Calculated properties

Task: estimate the DFT (PBEsol) result for the (110) surface of ScCoPdAl (F-43m) (4.3 Å film).
Answer: surface energy 1.48 J/m²

Q: What does DFT (r2SCAN) give for a (110)-oriented cubic IrRhAl2 surface (Fm-3m) (4.2 Å thick film)?
A: The surface energy is 2.26 J/m².

Task: estimate the hybrid DFT (HSE06) result for a (010)-oriented orthorhombic dicopper tin trisulfide surface (Imm2) (11.4 Å thick film) (remark: doubtful: it includes the strain energy of another functional's geometry).
Answer: surface energy 0.25 J/m²

Q: What does r2SCAN+D3(BJ)-ATM+SOC give for a (010)-oriented monoclinic ordered SrS0.25Se0.75 surface (P2/c) (8.7 Å thick film) (remark: doubtful: it includes the strain energy of another functional's geometry)?
A: The surface energy is 0.89 J/m².

Q: What does DFT (r2SCAN) give for a (10-11)-oriented hexagonal Zr2N2Se surface (P63/mmc) (6.1 Å thick film)?
A: The surface energy is 1.53 J/m².

Q: What does hybrid DFT (HSE06) give for a (001)-oriented monoclinic PtCuAl4 surface (C2/m) (7.0 Å thick film) (remark: doubtful: it includes the strain energy of another functional's geometry)?
A: The surface energy is 1.85 J/m².

Q: What does EAM (force field) give for a (100)-oriented tetragonal MgAgCu2 surface (I-4m2) (7.7 Å thick film)?
A: The surface energy is 0.96 J/m².

Task: estimate the DFT (r2SCAN) result for a (001)-oriented orthorhombic NbIrB3 surface (Cmcm) (7.9 Å thick film).
Answer: surface energy 2.55 J/m²